BaPbF6 [R-3], (11-20) surface, 3.7 Å film by HSE (remark: doubtful) => surface formation energy 0.2 J/m2
ScCu4P2 [P42/mnm], neutral P vacancy, 28-atom cell by r²SCAN => mean outward NN displacement Δr around the defect -0.079 Å, maximum change in position of a host atom 0.243 Å
Ti4Ir2Co [R-3m], (0001) surface, 13.8 Å film by BEEF-vdW => WF 3.2 eV
orthorhombic SrMg$_{2}$Pd [#63], neutral point defect V$_{\mathrm{Sr}}$, 32-atom cell by r²SCAN => density of states N(E) averaged over approximately E$_{F}$ ± 0.4 eV 0.507 states/eV per atom
ZrAuGa, (11$\bar{2}$0)-cut slab, about 9 Å thick by r²SCAN => WF 4.6 eV
tetragonal Ga$_{4}$N$_{3}$P [#121] by TM => calculated largest gap near E$_{F}$ 0.763 eV, calculated HOMO-LUMO energy gap ΔE$_{HL}$ 0.763 eV
orthorhombic Au$_{4}$CuGa [#65] by r2SCAN+rVV10 => enthalpy of formation -0.1 eV atom⁻¹
Sc3AlAs4S16 [I-4] by r2SCAN+D3(BJ)-ATM => direction-averaged optical dielectric constant 5.450, directionally averaged long-wavelength refractive index 2.334